{"compound": "YCuMo2O8", "space_group": "P-1", "method": "GW (G0W0 from HSE06)", "calculated minimum direct band gap [eV]": 2.037}
{"compound": "Mo8CrW", "space_group": "P-1", "method": "PET-OMat-S (machine-learned potential)", "average volume per atom [Å^3/atom]": 15.5}
{"compound": "NbAu2", "space_group": "P6/mmm", "method": "LAK", "DOS near EF (about ±0.4 eV) [states/eV per atom]": 0.324}
{"compound": "VNi2Ag", "space_group": "P4/mmm", "method": "HISS", "average volume per atom [Å^3/atom]": 12.6}
{"compound": "BaMg2S3", "space_group": "P-3m1", "method": "DFT-HSE06", "electron effective mass m* [m0]": 0.49}
{"compound": "Ca6ZrSe2S6", "space_group": "Fm-3m", "method": "DFT-PBEsol", "elastic constant C44 [GPa]": 27.67, "VRH Poisson's ratio": 0.229, "polycrystalline P-wave velocity [km s⁻¹]": 5.597, "polycrystalline transverse sound velocity [km s⁻¹]": 3.319, "Debye characteristic temperature from elastic data [K]": 378.1}
{"compound": "ordered Rb0.6Li0.4I", "space_group": "Immm", "method": "DFT (LDA)", "average volume per atom [Å^3/atom]": 33.9}
{"compound": "BaAgGa3", "space_group": "I-4m2", "method": "vdW-DF2", "formation energy from the elements [eV per atom]": -0.42}